Computed values

1. 4H-carborundum, Sc-on-Si substitution next to F in an interstitial position, 4H polytype, charge +1, spin 1/2, on the quasi-cubic site of Si, about Cs symmetry, nucleus: C with 3 Si at 1.82 to 1.85 Å and 1 Sc at 2.06 Å, 3.69 Å from the atom with the most spin, mean of 2 alike: DD-PBE0 on HSE06 geometries carbon-13 contact hyperfine coupling 2.15 MHz, dipolar part of the ¹³C hyperfine interaction, (A∥ − A_iso)/2 3.93 MHz, integrated spin magnetization in the atom's Voronoi volume 0.036 electrons